PBEsol predicts that Mg2Pt (No. 140) has a ħω_p (directional average) of 4.849 eV, an intraband plasma energy for polarisation parallel to the basal plane of 5.243 eV, a c-axis Drude plasma frequency of 3.944 eV, a ρ_0λ averaged over transport directions of 16.80 10⁻¹⁶ Ω m², a resistivity–mean free path product in the basal plane of 14.55 10⁻¹⁶ Ω m² and a ρλ along the c-axis of 24.32 10⁻¹⁶ Ω m².
PBEsol gives BaCuP (P63/mmc) (remark: doubtful) a ħω_p (directional average) of 2.054 eV.
PBEsol predicts that Sr3CaAu (No. 221) has a ħω_p (directional average) of 2.901 eV, a ρ_0λ averaged over transport directions of 30.80 10⁻¹⁶ Ω m², a Poisson's ratio (Hill) of 0.276, a polycrystalline P-wave velocity of 3.122 km s⁻¹, a polycrystalline transverse sound velocity of 1.736 km s⁻¹ and an elastic Debye temperature θ_D of 162.8 K.
r2SCAN predicts that HfZrC (No. 31) (in the unit cell of HfTiC) (remark: doubtful: two programs disagree under PBEsol) has a ħω_p (directional average) of 4.473 eV.
r2SCAN predicts that MoPt2 (Fd-3m) (remark: doubtful: two programs disagree under PBEsol) has a ħω_p (directional average) of 1.515 eV.
r2SCAN predicts that BaPt3Ga2 (P6/mmm) has a ħω_p (directional average) of 5.453 eV, an intraband plasma energy for polarisation parallel to the basal plane of 3.277 eV, a c-axis Drude plasma frequency of 8.231 eV, a ρ_0λ averaged over transport directions of 16.16 10⁻¹⁶ Ω m², a resistivity–mean free path product in the basal plane of 33.35 10⁻¹⁶ Ω m² and a ρλ along the c-axis of 7.959 10⁻¹⁶ Ω m².
PBEsol predicts that TiPdTe4 (P-3m1) (remark: doubtful) has a ħω_p (directional average) of 2.721 eV, an intraband plasma energy for polarisation parallel to the basal plane of 3.067 eV and a c-axis Drude plasma frequency of 1.845 eV.
PBEsol predicts that MgLu3O (Pm-3m) has a ħω_p (directional average) of 3.373 eV, a ρ_0λ averaged over transport directions of 19.18 10⁻¹⁶ Ω m², a Poisson's ratio (Hill) of 0.219, a polycrystalline P-wave velocity of 4.101 km s⁻¹, a polycrystalline transverse sound velocity of 2.460 km s⁻¹ and an elastic Debye temperature θ_D of 298.2 K.
PBEsol predicts that Ba2AuCu (No. 225) has a ħω_p (directional average) of 5.248 eV, a ρ_0λ averaged over transport directions of 10.96 10⁻¹⁶ Ω m², a Poisson's ratio (Hill) of 0.309, a polycrystalline P-wave velocity of 2.655 km s⁻¹, a polycrystalline transverse sound velocity of 1.396 km s⁻¹ and an elastic Debye temperature θ_D of 150.9 K.
r2SCAN predicts that PdAu3 (No. 25) has a ħω_p (directional average) of 6.785 eV and a ρ_0λ averaged over transport directions of 10.61 10⁻¹⁶ Ω m².
PBEsol gives AgTi5 (No. 187) a ħω_p (directional average) of 2.824 eV, an intraband plasma energy for polarisation parallel to the basal plane of 3.350 eV, a c-axis Drude plasma frequency of 1.216 eV, a ρ_0λ averaged over transport directions of 15.29 10⁻¹⁶ Ω m² and a resistivity–mean free path product in the basal plane of 10.93 10⁻¹⁶ Ω m².
PBEsol predicts that Al2NP (No. 115) (uniaxial strain ε = -0.8% along [100]) has a ħω_p (directional average) of 1.760 eV, a ρ_0λ averaged over transport directions of 77.55 10⁻¹⁶ Ω m², a strain energy of 0.336 meV atom⁻¹ and a uniaxial tensile stress (negative in compression) of -0.932 GPa.
PBEsol predicts that BaIn2 (Fd-3m) has a ħω_p (directional average) of 4.983 eV, a ρ_0λ averaged over transport directions of 13.74 10⁻¹⁶ Ω m², a Poisson's ratio (Hill) of 0.231, a polycrystalline P-wave velocity of 3.253 km s⁻¹, a polycrystalline transverse sound velocity of 1.923 km s⁻¹ and an elastic Debye temperature θ_D of 204.7 K.
r2SCAN predicts that La3Te2S (P-3m1) (at 4 GPa) (remark: doubtful: two programs disagree under PBEsol) has a ħω_p (directional average) of 3.922 eV and a c-axis Drude plasma frequency of 4.218 eV.
PBEsol predicts that TiZrGe (No. 129) (in the unit cell of TiVGe) has a ħω_p (directional average) of 4.154 eV, an intraband plasma energy for polarisation parallel to the basal plane of 4.157 eV, a c-axis Drude plasma frequency of 4.147 eV, a ρ_0λ averaged over transport directions of 13.61 10⁻¹⁶ Ω m², a resistivity–mean free path product in the basal plane of 13.99 10⁻¹⁶ Ω m² and a ρλ along the c-axis of 12.91 10⁻¹⁶ Ω m².
r2SCAN gives Nb2Pd (No. 140) a ħω_p (directional average) of 3.602 eV, an intraband plasma energy for polarisation parallel to the basal plane of 3.381 eV, a c-axis Drude plasma frequency of 4.007 eV, a ρ_0λ averaged over transport directions of 11.06 10⁻¹⁶ Ω m², a resistivity–mean free path product in the basal plane of 12.38 10⁻¹⁶ Ω m² and a ρλ along the c-axis of 9.115 10⁻¹⁶ Ω m².
LDA gives BaZn (No. 63) (remark: doubtful: it relaxed to a cell whose proportions differ from the given one's by over 8%) a ħω_p (directional average) of 3.163 eV and a ρ_0λ averaged over transport directions of 21.58 10⁻¹⁶ Ω m².
r2SCAN gives NbWAu2 (Pmmm) (on the lattice of NbWIr2) (remark: doubtful) a ħω_p (directional average) of 6.192 eV.
r2SCAN predicts that SrCuAlSi2 (No. 119) (remark: doubtful) has a ħω_p (directional average) of 3.376 eV, an intraband plasma energy for polarisation parallel to the basal plane of 3.620 eV, a c-axis Drude plasma frequency of 2.824 eV, a ρ_0λ averaged over transport directions of 32.02 10⁻¹⁶ Ω m², a resistivity–mean free path product in the basal plane of 29.10 10⁻¹⁶ Ω m² and a ρλ along the c-axis of 40.05 10⁻¹⁶ Ω m².
r2SCAN gives ZrSnTe (No. 129) (remark: doubtful: the k-mesh, or the interpolation on it, may be too coarse) a ħω_p (directional average) of 2.026 eV, an intraband plasma energy for polarisation parallel to the basal plane of 2.429 eV, a c-axis Drude plasma frequency of 0.721 eV, a ρ_0λ averaged over transport directions of 65.93 10⁻¹⁶ Ω m², a resistivity–mean free path product in the basal plane of 46.99 10⁻¹⁶ Ω m² and a ρλ along the c-axis of 340.2 10⁻¹⁶ Ω m².
PBEsol gives InGeAlTe3 (No. 156) (remark: doubtful: two programs disagree under PBEsol) a ħω_p (directional average) of 2.941 eV and an intraband plasma energy for polarisation parallel to the basal plane of 2.756 eV.
r2SCAN gives TiPtAuLi (No. 119) (in the unit cell of TiPtAuCu) a ħω_p (directional average) of 2.286 eV, an intraband plasma energy for polarisation parallel to the basal plane of 2.593 eV, a c-axis Drude plasma frequency of 1.493 eV, a ρ_0λ averaged over transport directions of 40.12 10⁻¹⁶ Ω m², a resistivity–mean free path product in the basal plane of 33.25 10⁻¹⁶ Ω m² and a ρλ along the c-axis of 68.38 10⁻¹⁶ Ω m².
r2SCAN gives Zr2AuCu (No. 139) (remark: doubtful) a ħω_p (directional average) of 6.350 eV and an intraband plasma energy for polarisation parallel to the basal plane of 6.594 eV.
PBEsol gives ScNb2Mg (P4/mmm) a ħω_p (directional average) of 4.450 eV, an intraband plasma energy for polarisation parallel to the basal plane of 4.468 eV, a c-axis Drude plasma frequency of 4.413 eV, a ρ_0λ averaged over transport directions of 9.456 10⁻¹⁶ Ω m², a resistivity–mean free path product in the basal plane of 9.240 10⁻¹⁶ Ω m² and a ρλ along the c-axis of 9.920 10⁻¹⁶ Ω m².
r2SCAN predicts that Ti2Zr2GeSi (No. 99) has a ħω_p (directional average) of 3.579 eV, an intraband plasma energy for polarisation parallel to the basal plane of 3.789 eV, a c-axis Drude plasma frequency of 3.116 eV, a ρ_0λ averaged over transport directions of 15.25 10⁻¹⁶ Ω m², a resistivity–mean free path product in the basal plane of 13.89 10⁻¹⁶ Ω m² and a ρλ along the c-axis of 18.99 10⁻¹⁶ Ω m².
r2SCAN predicts that MgLa4Ga (No. 123) has a ħω_p (directional average) of 3.620 eV, an intraband plasma energy for polarisation parallel to the basal plane of 4.176 eV, a c-axis Drude plasma frequency of 2.104 eV, a ρ_0λ averaged over transport directions of 13.71 10⁻¹⁶ Ω m², a resistivity–mean free path product in the basal plane of 10.60 10⁻¹⁶ Ω m² and a ρλ along the c-axis of 33.16 10⁻¹⁶ Ω m².
PBEsol gives Au2ZrAl (No. 123) a ħω_p (directional average) of 6.393 eV, an intraband plasma energy for polarisation parallel to the basal plane of 7.118 eV, a c-axis Drude plasma frequency of 4.611 eV, a ρ_0λ averaged over transport directions of 8.716 10⁻¹⁶ Ω m², a resistivity–mean free path product in the basal plane of 6.991 10⁻¹⁶ Ω m² and a ρλ along the c-axis of 17.21 10⁻¹⁶ Ω m².
r2SCAN gives BaAl2Sn3 (No. 191) (in the unit cell of BaGa2Sn3) a ħω_p (directional average) of 6.660 eV, an intraband plasma energy for polarisation parallel to the basal plane of 5.460 eV, a c-axis Drude plasma frequency of 8.569 eV, a ρ_0λ averaged over transport directions of 12.42 10⁻¹⁶ Ω m², a resistivity–mean free path product in the basal plane of 17.90 10⁻¹⁶ Ω m² and a ρλ along the c-axis of 7.703 10⁻¹⁶ Ω m².
PBEsol gives AlLaSn (No. 139) a ħω_p (directional average) of 3.499 eV, an intraband plasma energy for polarisation parallel to the basal plane of 3.695 eV, a c-axis Drude plasma frequency of 3.069 eV, a ρ_0λ averaged over transport directions of 21.01 10⁻¹⁶ Ω m², a resistivity–mean free path product in the basal plane of 20.15 10⁻¹⁶ Ω m² and a ρλ along the c-axis of 22.96 10⁻¹⁶ Ω m².
r2SCAN gives In2GaTe2Se (No. 164) ((11-20)-plane biaxial strain: +3%, cell clamped out of plane) a ħω_p (directional average) of 4.917 eV, a ρ_0λ averaged over transport directions of 15.80 10⁻¹⁶ Ω m², a strain energy of 15.21 meV atom⁻¹ and an average in-plane stress (tensile positive) of 2.821 GPa.
PBEsol predicts that ScNi4Zn (No. 216) has a ħω_p (directional average) of 3.917 eV, a ρ_0λ averaged over transport directions of 11.66 10⁻¹⁶ Ω m², a Poisson's ratio (Hill) of 0.303, a polycrystalline P-wave velocity of 5.961 km s⁻¹, a polycrystalline transverse sound velocity of 3.166 km s⁻¹ and an elastic Debye temperature θ_D of 456.2 K.
PBEsol gives Ba3PtN (Pm-3m) a ħω_p (directional average) of 3.185 eV, a ρ_0λ averaged over transport directions of 23.69 10⁻¹⁶ Ω m², a Poisson's ratio (Hill) of 0.317, a polycrystalline P-wave velocity of 3.010 km s⁻¹, a polycrystalline transverse sound velocity of 1.557 km s⁻¹ and an elastic Debye temperature θ_D of 167.8 K.